Computed values

Sc$_2$YAlN$_4$ [Cm] (on the lattice of Sc2AlInN4) was studied in PBEsol, where its average distance from each atom to its closest neighbor equals 2.136 Å and its mean bond length between the Y site and its 6 nearest neighbours equals 2.299 Å. FeNiO$_2$ [C2/m] (-2.25% uniaxial strain along [010], other dimensions held) was studied in PBEsol, where its average distance from each atom to its closest neighbor equals 2.063 Å, its d$_{min}$(Ni–first shell) equals 2.065 Å and its longest Ni bond length in the first coordination shell equals 2.091 Å. CdZnO$_2$ [R$\bar{3}$m] (on the lattice of MgZnO2) was studied in r2SCAN, where its average distance from each atom to its closest neighbor equals 2.096 Å and its mean bond length between the Cd site and its 6 nearest neighbours equals 2.202 Å. Within PBE, MgZn$_2$O$_3$ [Imm2] (+2% uniaxial strain along [010], other dimensions held) is found to have an average distance from each atom to its closest neighbor of 2.005 Å, a d$_{min}$(Mg–first shell) of 1.990 Å and a longest Mg bond length in the first coordination shell of 2.005 Å.